Calculated properties

gas-phase reaction Al(acac)3 + NH3 → Al(NH2)(acac)2 + Hacac, acac: acetylacetonato by ωB97M(2)//PBE0-D3(BJ) (remark: not checked against measurements) → reaction enthalpy at 298 K 132.7 kJ/mol
gas-phase reaction MoOF4 + SiCl(OSiH3)3 → MoOClF3 + SiF(OSiH3)3, second reactant: a molecular model of a chloride; surface modeled: silica by PBE0-D3(BJ)//ωB97X-D3(BJ) (remark: not checked against measurements) → activation enthalpy at 298 K (from separated reactants, singlet path) 59.1 kJ/mol
a-InGaZnO4 (cooling rate 3 K/ps), O atom (bonded to 1 Ga and 2 Zn; 3.61 Å from the defect) at an O vacancy (charge 0; the missing O was bonded to 3 In and 1 Zn; nearest metals In at 1.4 Å, In at 2.0 Å, In at 2.7 Å, Zn at 2.7 Å and Ga at 3.1 Å) by DFT-r2SCAN (remark: not checked against measurements; a learned potential made the glass; it may ionize in a larger cell; with the core hole its sign may differ) → initial-state O 1s binding-energy shift (relative to its element's mean in the defect-free film) -0.23 eV, initial-state O 1s binding-energy shift (relative to the same atom without the defect) 0.06 eV
Si(111):H (1 H on each outermost Si), recoil ejection of Si from the surface, kick along the outward normal to the Si atom, which has 4 Si-Si bonds to the surface and lies 2.26 Å below the highest atom, 1.15 nm² cell at 0 K by DFT-r2SCAN (remark: this method missed its lab check on differences between elements' cohesive energies) → frozen-atom removal energy (to take neutral Si far away with every atom frozen) 9.27 eV
H-covered Si(001)-2×1, with its top three layers of Ge, reaction H* + H* → H2(g) (recombinative desorption; both atoms leave one Ge atom) with both atoms from the first of two neighbouring top atoms that aren't dimerised (GeH-H and GeH-H), 2.36 nm² cell by RPBE//r2SCAN+rVV10 (remark: not checked against measurements) → reaction energy (to the separated products) 0.34 eV, reaction energy (to the adsorbed products, before desorption) 0.84 eV
phosphosilicate glass (P/Si molar ratio 0.125, simulated as Si32P4O74), reaction Si-O + HCl → Si-Cl + H-O of one molecule with one Si-O bond, at one 1.63 Å bond picked for a low product, with the attacked Si bonded to 4 O, and the leaving O to 2 Si at an angle of 137° to the bond by r2SCAN on r2SCAN+rVV10 geometries (remark: barely checked against measurements; the glass is a bond-switching model; probably about 0.2 eV too low, to judge by coupled cluster on molecules) → transition-state energy (relative to the free gas and the empty glass) 2.46 eV
monoclinic HfO2 in No. 14, interstitial hydrogen atom adjacent to an aluminum-on-hafnium substitution, net spin 1 μB at charge +1 and 0 μB at charge 0 by DFT-HSE06 (remark: the same atoms are lower as another defect; such values missed their lab check) → effective phonon energy (charge +1, along the +1/0 configuration coordinate) 28 meV, relaxation energy (charge 0, from the geometry of charge +1) 1.26 eV, Huang Rhys factor (charge 0, from the geometry of charge +1) 35, effective phonon energy (charge 0, along the +1/0 configuration coordinate) 32 meV, emission width at 0 K (electron capture at charge +1) 0.55 eV
CuNi2Ti in No. 59, r2SCAN structure, axes a < c < b by PBEsol + Boltzmann transport with a constant mean free path (remark: the same calculation in r2SCAN missed its lab check; so anisotropic that a polycrystal's value can lie far from the mean) → apparent carrier density from the size of the mean Hall coefficient at 295 K 7.37 ×10²² cm⁻³, Hall mobility at 295 K per nm of mean free path 0.729 cm²/(V s)
c-In2O3, iron-on-indium substitution, S6-symmetric In site, charge +2, 3 unpaired electrons, no free-carrier scattering, 1e20 defects/cm³ by HSE06 (partly with r2SCAN force constants) + T-matrix and Boltzmann transport (remark: the same calculation in r2SCAN missed its lab check on dopants that give free carriers; leaves out scattering by the defect's spin or reorientation; the change in the bonds probably reaches beyond the atoms calculated) → lattice thermal conductivity at 300 K (with only the defect's mass change) 12.5 W/(m K)
Au in No. 225, interstitial oxygen atom, most stable site, O next to 4 Au by DFT-r2SCAN → Bader charge of O -0.86 e, Bader volume of O 9.5 Å³
AlNi in No. 221, freestanding [111]-oriented nanowire, 0.85 nm in diameter,, 24 atoms per repeat, as Al12Ni12, 300 K, current along the wire by RPBE on rescaled r2SCAN geometries (remark: not checked against measurements) → ballistic conductance (Fermi level shifted by -0.2 eV) 6.35 G₀, ballistic conductance (Fermi level shifted by -0.1 eV) 7.12 G₀, ballistic conductance (Fermi level shifted by +0.1 eV) 7.82 G₀, ballistic conductance (Fermi level shifted by +0.2 eV) 9.63 G₀
gaseous AlH3(OMe2), name: (dimethyl ether)trihydridoaluminium by binary-encounter-Bethe (BEB) theory on Hartree-Fock orbitals with an ωB97M-V threshold (remark: not checked against measurements) → peak total electron-impact ionization cross section 11.4 Å², electron energy at the peak of the ionization cross section 70 eV
(111)-oriented polar orthorhombic Hf0.5Zr0.5O2 (space group Pca2_1) between short-circuited (0001)-oriented ruthenium electrodes, 6 cation planes thick, ordered alloy, hcp Ru strained to fit the film, abrupt single-domain model, polarization counted from cubic fluorite, with 1/2 O added and 1/2 H added for each outermost cation at its top interface, polarized away from the top interface by r2SCAN+rVV10 (remark: not checked against measurements) → out-of-plane polarization in the film's middle as a share of the bulk's 89 %
Si-terminated C54-TiSi2(111) with an adlayer of F atoms, 1.36 nm² cell by optB88-vdW//rev-vdW-DF2 (remark: not checked against measurements; the surface itself rearranges; lies above a mixture of thinner and denser layers in rev-vdW-DF2) → mean formation energy per adsorbate (2.2 per nm², against F2(g)) -3.99 eV
I in place of one Ti atom 2.2 Å below the Ti(0001) surface by r2SCAN+rVV10 on rescaled rev-vdW-DF2 geometries (remark: the same calculation in rev-vdW-DF2 missed its lab check on pure metals; magnetic, but relaxed without spin) → substitution energy (I taken from gaseous HI minus ½ H2, Ti returned to solid Ti) 0.98 eV
hydrogenated amorphous silicon, with 10% H (modelled as H12Si108), reaction Si-Si + HF → Si-F + H-Si of one molecule with one Si-Si bond, at one 2.36 Å bond picked as typical, with the attacked Si bonded to 4 Si, and the leaving Si to 4 Si at angles of 88°, 102° and 111° to the bond by transition-state theory on r2SCAN+rVV10 (remark: not checked against measurements; a learned potential made the glass; some cells of the glass have a lower form; the highest of 2 saddles; no tunnelling or back reaction) → log10 of the rate per bond in s⁻¹ (in equilibrium with the gas at 1 bar, 400 °C) -5.0, log10 of the rate per bond in s⁻¹ (in equilibrium with the gas at 1 bar, 900 °C) 0.0
gas-phase reaction CH3CH(CH3)NHCCH → CH3CHCH2 + CHCNH2 by PBE0-D3(BJ) → magnitude of the transition state's imaginary frequency 1647 cm-1, C-H distance in the transition state (breaking bond) 1.282 Å, C-N distance in the transition state (breaking bond) 2.282 Å, N-H distance in the transition state (forming bond) 1.48 Å
amorphous SiO2 surface bearing 4.1 OH groups per nm², reaction [C2H3O2]* + Ta(NMe2)5 → NMe2* + [C2H3O2]Ta(NMe2)4 (Ta(NMe2)5 = pentakis(dimethylamido)tantalum) at a full inhibitor layer of acetic acid (bound by AcOH + OH* → C2H3O2* + H2O; 3.4 per nm²), less one molecule per cell,, 1.45 nm² cell by optB88-vdW//r2SCAN+rVV10 (remark: not checked against measurements; one patch of a glass that a learned potential made; the slab has a lower form) → reaction energy (from the separated reactants to the adsorbed products) -1.10 eV
amorphous Ga-Zn oxide (Ga:Zn = 1:5), O atom (bonded to 4 Zn; 3.86 Å from the defect) at interstitial H (charge +1; as a hydroxyl; nearest metals Zn at 2.4 Å, Zn at 2.6 Å, Zn at 2.6 Å, Zn at 2.6 Å and Zn at 2.7 Å) by HSE06 on r2SCAN geometries (remark: such values missed their lab check; a learned potential made the glass) → quadrupole coupling C_Q of ¹⁷O 2.77 MHz
hydroxylated α-Al2O3(0001), with 15.3 bridging OH per nm², surface O atom (bonded to H and Al, and to Ti of the adsorbate; donating 2 H bonds to O; 0.2 Å above the adsorbate-free surface's top heavy atom) beside intact adsorbed TiF4, coverage 0.73 per nm² by HSE06 ΔSCF on r2SCAN+rVV10 geometries (remark: its lab check passed, but had no case like this) → core-level O 1s binding energy (from the vacuum level of the adsorbate-free surface, calibrated to one measured line) 536.59 eV, core-level O 1s binding-energy shift (relative to the substrate's own line) 2.43 eV
reaction AlH(Cp)* → Al(Cp)* + H* on Al-terminated RuAl(100) by optB88-vdW//rev-vdW-DF2 (remark: this method puts whole depositions too far uphill) → reaction energy (each species adsorbed separately) 0.53 eV
gaseous Nb(NH2)3, name: triamidoniobium by binary-encounter-Bethe (BEB) theory on Hartree-Fock orbitals with an ωB97M-V threshold (remark: not checked against measurements; Hartree-Fock's electronic state may differ from DFT's) → electron-impact ionization rate coefficient (Maxwellian electrons, kT = 2 eV) 9.9e-16 m³/s, electron-impact ionization rate coefficient (Maxwellian electrons, kT = 3 eV) 5.2e-15 m³/s, electron-impact ionization rate coefficient (Maxwellian electrons, kT = 5 eV) 2.5e-14 m³/s, electron-impact ionization rate coefficient (Maxwellian electrons, kT = 10 eV) 1.1e-13 m³/s
the sublimation W2Cl10(s) → W2Cl10(g), molecular crystal, space group P-1, 1 formula unit per primitive cell, hypothetical packing copied from the Mo analogue by rev-vdW-DF2 (remark: this method missed its lab check on differences between like compounds; the crystal's electronic state is unsure) → change in zero-point energy on sublimation -1.9 kJ/mol
a-In-Zn-O (cation ratio In:Zn = 1:3), O atom (neighbours Zn at 1.93 Å (which has 4 O), Zn at 1.96 Å (4 O), Zn at 2.00 Å (4 O), In at 2.26 Å (6 O)), defect-free, quenched sample 3, 1 eV broadening, energy scale calibrated to ZnO's measured peak by LAK with a full core hole on r2SCAN geometries (remark: not checked against measurements; a learned potential made the glass) → peak cross-section of the O K-edge absorption (1st of 3 peaks) 1.19 Mb, peak cross-section of the O K-edge absorption (2nd of 3 peaks) 0.77 Mb, peak cross-section of the O K-edge absorption (3rd of 3 peaks) 0.63 Mb